(110) beta-HgS surface, 22.9 Å film by r2SCAN => electron affinity χ 5.41 eV
SnGeS4 (space group P2/m) by r²SCAN+D3(BJ) (remark: doubtful: it includes the strain energy of another functional's geometry) => formation energy -0.46 eV atom⁻¹
molybdenum cobalt silicide (MoCoSi) (space group F-43m), neutral H_i, 24-atom cell by PBE => largest host-atom relaxation distance 0.161 Å
HfTiO4 (space group P-421m), (100) surface, 4.7 Å film by LDA => nearest-neighbor distance averaged over all atoms 1.846 Å, distance between the top and bottom atomic planes of the slab 4.191 Å, shortest interatomic distance 1.806 Å